Simulation summary

intermetallic PtAl2 in Fm-3m / PBEsol on rescaled r2SCAN geometries (remark: not checked against measurements) / bulk ballistic conductance per unit area along [110] at 300 K 0.890 ×10¹⁵ S/m²
niobium silicide NbSi2 in P6_222 / r²SCAN (remark: not checked against measurements) / bulk ballistic conductance per unit area along [11-2-3] at 300 K 0.368 ×10¹⁵ S/m²
intermetallic Al3Hf in I4/mmm, Al3Ti-type structure / PBEsol + non-self-consistent spin-orbit coupling on rescaled r2SCAN geometries (remark: not checked against measurements) / bulk ballistic conductance per unit area along [1-10] at 300 K 0.456 ×10¹⁵ S/m²
intermetallic AuAl2 in Fm-3m / PBEsol + non-self-consistent spin-orbit coupling on rescaled r2SCAN geometries (remark: not checked against measurements) / bulk ballistic conductance per unit area along [011] at 300 K 0.666 ×10¹⁵ S/m²
intermetallic OsAl in Pm-3m / PBEsol on rescaled r2SCAN geometries (remark: not checked against measurements) / bulk ballistic conductance per unit area along [1-10] at 300 K 1.37 ×10¹⁵ S/m²